| crystal | space group | system | theory | remark | result |
|---|---|---|---|---|---|
| dissociative attachment process e + CF2Br2 → Br⁻ + CF2Br in the gas phase | - | - | r2SCAN-D4//ωB97X-D3(BJ) | not checked against measurements | thermochemical threshold energy at 0 K -0.69 eV |
| NiCl2(10-14) | - | reaction NiH* + Cl* + H2(g) → NiH2* + HCl(g) at a top Ni atom (originally bonded to 5 Cl), surface area of 1.44 nm² per cell | RPBE//r2SCAN+rVV10 | not checked against measurements; a state may be metastable; includes a rearrangement of the surface | reaction energy of the ligand's uptake 0.16 eV |
| the gas-phase dissociation Co(SiH3)(CO)2 → Co(SiH3)(CO) + CO | - | - | B2GP-PLYP-D3(BJ)//ωB97X-D3(BJ) | not checked against measurements; a ground state's spin is unsure | bond dissociation energy at 0 K 0.94 eV |
| silicon (001) (clean, 2x1 reconstruction) | - | gain peak (mostly the Ge-H stretch of GeH bonded to Ge and two Si) in the infrared difference spectrum (after less before, reacting groups only, field normal to the surface, 20 cm-1 line width) of the step SiH2Cl2(g) → SiHCl2* + H* (at the two atoms of one dimer (bare Ge and bare Ge)), in-plane cell area of 2.4 nm² | r2SCAN+rVV10 | not checked against measurements; this method's intensities are noisy on Si and Ge, and weak ones by twofold or more; the product may have lower forms | infrared intensity gained (per cell, as that of one line of the same height) 16 km/mol |
| the reaction CH3C(O)NCH* + O* → CH3C(O)NC* + OH* on Ru(10-15) | - | - | harmonic transition-state theory on rev-vdW-DF2 | this method missed its lab check on barriers | log10 of the forward rate constant in s⁻¹ (200 °C, per site at unit coverages) -1.2; log10 of the forward rate constant in s⁻¹ (300 °C, per site at unit coverages) 1.3; log10 of the forward rate constant in s⁻¹ (400 °C, per site at unit coverages) 3.1; log10 of the backward rate constant in s⁻¹ (300 °C, per site at unit coverages) 0.2 |
| surface-bound CHC(CH)NCH on silicon-terminated CoSi2(111) | - | - | rev-vdW-DF2 | - | shortest bond from adsorbate C to surface Si 1.84 Å; shortest bond from adsorbate C to surface Co 2.06 Å; longest C-H bond length within the adsorbate 1.10 Å; longest C-N bond length within the adsorbate 1.35 Å; longest C-C bond length within the adsorbate 1.49 Å |
| amorphous In-Ga-Zn oxide (In:Ga:Zn = 1:3:2) | - | O atom (bonded to 2 Ga and 1 Zn; to 2 Ga and 2 Zn without the defect; 3.94 Å from the defect) at an O vacancy (charge +2; the missing O was bonded to 1 In, 1 Ga and 1 Zn; nearest metals In at 2.2 Å, Ga at 2.5 Å, Zn at 2.7 Å, Zn at 3.0 Å and Ga at 3.8 Å) | LAK on r2SCAN geometries | such values missed their lab check; a learned potential made the glass; includes a lasting rearrangement of the glass; the sign means little, as η is near 1 | quadrupole coupling C_Q of ¹⁷O -4.30 MHz |
| Si-doped antipolar orthorhombic Pbca ZrO2 with 6.25% of the cation sites occupied by Si | - | coherent with the (111) plane of the polar phase at +3% biaxial strain, in its own most stable orientation, one SQS supercell (Zr30Si2O64) | r2SCAN+rVV10 | not checked against measurements | shortest edge of the pseudocubic cell 5.110 Å; middle edge of the pseudocubic cell 5.132 Å; longest edge of the pseudocubic cell 5.292 Å |
| amorphous sp²-bonded BN | - | reaction B-N + HF → B-F + H-N of one molecule with one B-N bond, at one 1.46 Å bond picked as typical, with the attacked B bonded to 3 N, and the leaving N to 3 B at angles of 121° and 129° to the bond | r2SCAN+rVV10 | not checked against measurements; the glass is a bond-switching model | energy of the molecule beside the bond before it reacts (relative to the free gas and the empty glass) -0.56 eV |
| rutile GeO2 | - | V_Ge, charge -3, spin 1/2, about C1 symmetry, nucleus: O with 3 Ge at 1.87 to 1.91 Å, 2.67 Å from the atom with the most spin | HSE06 | - | principal ¹⁷O hyperfine value (smallest in size) 0.09 MHz; principal ¹⁷O hyperfine value (middle in size) -0.17 MHz; principal ¹⁷O hyperfine value (largest in size) -10.2 MHz; core-polarization part of the isotropic ¹⁷O hyperfine coupling 2.39 MHz |
| elementary step *NH2 + *O → *NH + *OH on the Si-terminated (011) surface of PtSi (b < a < c setting) | - | - | RPBE//rev-vdW-DF2 | not checked against measurements; the surface itself rearranges | reaction energy (each species adsorbed separately) 0.33 eV |
| epitaxial Pt film lattice-matched in plane to single-layer WS2 | - | - | PBEsol | the same calculation in r2SCAN+rVV10 missed its lab check on wetting; the program warned about an electronic state | binding energy per atom of the first monolayer against free atoms (positive if bound) 4.39 eV |
| trigonal Ga2SrH2 | P-3m1, trigonal | after r2SCAN structural relaxation | PBEsol | - | ballistic conductance per area (across the (0001) plane) 0.0614 ×10¹⁵ S/m²; ballistic conductance per area (across the (10-10) plane) 0.0703 ×10¹⁵ S/m²; ballistic conductance per area (across the (11-20) plane) 0.0696 ×10¹⁵ S/m²; ballistic conductance per area (across the (10-11) plane) 0.0663 ×10¹⁵ S/m² |
| Mg_Mo substitutional defect at the (112) symmetric [1-10]-tilt grain boundary in C11b MoSi2 | - | most stable solute configuration, Γ = 1/0.82 atoms/nm² | r2SCAN | - | shortest Mg-Si distance from the solute 2.65 Å; shortest Mg-Mo distance from the solute 3.39 Å; Voronoi volume of the Mg solute 17.0 Å³ |
| cubic AlRh | Pm-3m, cubic | freestanding [110]-oriented nanowire, 1.83 nm in diameter,, longitudinal transport at 300 K, one 84-atom Al42Rh42 unit per period | r2SCAN | not checked against measurements; the k-mesh may miscount a channel | ballistic conductance 10.4 G₀; ballistic conductance per cross-sectional area 0.306 ×10¹⁵ S/m²; ratio to the bulk's ballistic conductance per area 0.744; ratio to the bulk's conductivity (at the same constant relaxation time) 0.373 |
| reaction TaBr5* + Si* → TaBr4* + SiBr* on Si-terminated TaSi2(10-12) | - | - | optB88-vdW//rev-vdW-DF2 | this method puts whole depositions too far uphill | reaction energy (each species adsorbed separately) -0.56 eV |